First-principles data

Within r²SCAN+rVV10, a C dangling bond (backed by three Si, a C adatom over a second-layer C) near the interface of SiO2 on the polar faces of 4H-SiC (model 2) (0.5 Å into the amorphous SiO2 from interface 1, the Si face, (0001), of 4H-SiC against SiO2, total charge 0, reaction: C• + H2 → C-H + H) (remark: one path at one site in one model; the released atom ends up bonded, not free; the same calculation in HSE06 missed its lab check) is found to have a forward barrier height of 0.24 eV, a reverse reaction barrier of 2.88 eV and an energy of reaction (final minus initial state) of -2.63 eV.

an MFM capacitor at 0 V (ferroelectric: Pca21 Hf₀.₅Zr₀.₅O₂ (001), both electrodes: Ir (001)) (8-cation-layer film, cation-ordered, fcc Ir electrodes strained to the film's lattice, monodomain, sharp interfaces, polarization referenced to the cubic fluorite phase) was studied in PBEsol on r²SCAN+rVV10 geometries (remark: the same calculation in HSE06 missed its lab check; the electrode is strained by up to 7.4%; an electrode reconstructed), where its electron injection barrier at the electrode from which the polarization points away equals 1.85 eV, its Φn (P pointing toward the interface) equals 2.63 eV, its hole barrier height for polarization directed away from the interface equals 2.19 eV and its hole SBH at the interface on the head side of the polarization vector equals 1.41 eV.

an isolated Pd adatom on Au(100) was studied in r²SCAN+rVV10 (remark: this method missed its lab check on metal adatoms), where its adatom adsorption energy E_ads (gas-phase atom as zero, negative if bound) equals -3.825 eV.

Within r²SCAN, Rh (Fm-3m) (in compression along [110], other stresses relaxed) (remark: past the first instability in r2SCAN) is found to have a d(Rh–Rh) of the most stretched bond at a compressive strain of 12% of 2.707 Å, a d(Rh–Rh) of the most stretched bond at a compressive strain of 14% of 2.732 Å, a d(Rh–Rh) of the most stretched bond at a compressive strain of 16% of 2.782 Å, a d(Rh–Rh) of the most stretched bond at a compressive strain of 17.3% of 2.811 Å, a d(Rh–Rh) of the most stretched bond at a compressive strain of 18% of 2.844 Å and a d(Rh–Rh) of the most stretched bond at a compressive strain of 18.5% of 2.867 Å.

O-vacancy defect near the interface between HfSiO₄ and Si(001) (HfSiO₄ on the top face of Si(001), site bonded to 2 Hf plus 1 Si in the amorphous HfSiO₄, 7.1 Å from interface 1) was studied in HISS (remark: one site in one model; shallow levels aren't counted; a nearby site is lower; a lower state of another sort isn't counted; a lower structure may be missing), where its q(EF = E_VBM), Si equals 2 e and its defect charge state with the Fermi level at the Si conduction band edge equals 0.00 e.

A surface O atom (bonded to 3 Hf, and to Zr of the adsorbate; 0.4 Å below the adsorbate-free surface's top heavy atom) beside intact adsorbed Zr(NMe2)4 on clean (1̄11)-oriented monoclinic HfO₂ surface (surface coverage 0.76 nm⁻²) was studied in r²SCAN ΔSCF on r²SCAN+rVV10 geometries (remark: its lab check passed, but had no case like this), where its O 1s core-level binding energy (CLBE, from the surface's pre-adsorption vacuum level, aligned to one measured peak) equals 535.25 eV, its O 1s CLS relative to the substrate component equals -0.24 eV, its O 1s core-level shift excluding final-state screening, relative to the same line of the substrate equals -0.10 eV and its relaxation contribution to the O 1s chemical shift with respect to the substrate peak equals -0.14 eV.

Within HSE06, O at a substitutional site paired with O at a substitutional site in cubic C (Fd3̄m) (charge -1, spin 1/2, about Cs symmetry, nucleus: C with 4 C at 1.49 to 1.55 Å, 1.49 Å from the atom with the most spin) is found to have an A(¹³C) principal value (smallest in magnitude) of -22.5 MHz, a ¹³C hyperfine principal value A2 (intermediate in magnitude) of -24.7 MHz, a largest-magnitude principal component of the carbon-13 HFC tensor of -25.8 MHz and a core-polarization correction to the ¹³C Fermi-contact hyperfine coupling of 3.26 MHz.

Within r²SCAN, a Ga atom (bonded to 5 O; 3.59 Å from the defect) at interstitial H (charge +1; as a hydroxyl; nearest metals Ga at 2.3 Å, Ga at 2.6 Å, In at 2.8 Å, Zn at 2.9 Å and In at 3.0 Å) in a-InGaZnO₄ (cooling rate 3 K/ps) (remark: not checked against measurements; a learned potential made the glass; includes a lasting rearrangement of the glass; without the cell's charged background, about 0.2 eV higher per unit of positive charge; with the core hole its sign may differ) is found to have an initial-state Ga 1s core-level binding energy shift relative to the Ga average in the defect-free film of -0.13 eV and a Ga 1s binding energy shift in the initial-state approximation, relative to the same atom without the defect of -0.39 eV.